Simulation summary

Crystal  Method  Remark  Shortest adsorbate-to-substrate C–W bond distance [Å]  Shortest adsorbate-to-substrate O–W bond distance [Å]  C–H bond distance in the adsorbate [Å]  C–O bond distance in the adsorbate [Å]  O–H bond distance in the adsorbate [Å]
CHOH/W(110)  rev-vdW-DF2  some starts fell apart, so it may be short-lived  2.12  2.21  1.12  1.50  0.98